a-InGaZnO4, O atom (bonded to 1 In, 1 Ga and 1 Zn; 2.49 Å from the defect) at interstitial H (charge -1; as H on metal; nearest metals In at 1.7 Å, Ga at 2.4 Å, In at 2.6 Å, In at 3.1 Å and In at 3.2 Å)
functional: r²SCAN
remark: not checked against measurements; a learned potential made the glass; usually not the lowest form at this charge; without the cell's charged background, about 0.2 eV higher per unit of positive charge; with the core hole its sign may differ
initial-state chemical shift of the O 1s binding energy from its mean in the defect-free film: -0.48 eV
initial-state ΔBE(O 1s) vs. the same atom without the defect: -0.66 eV